DFT results

* N3Ta4 (space group I4/mmm), interstitial magnesium atom, NaCl-derived structure with ordered structural vacancies: r2SCAN net Bader charge of magnesium 1.50 e, local magnetic moment on Mg 0 Bohr magnetons, relaxation volume 15.4 Å3, minimum Mg-N distance 2.23 Å, minimum Mg-Ta distance 2.31 Å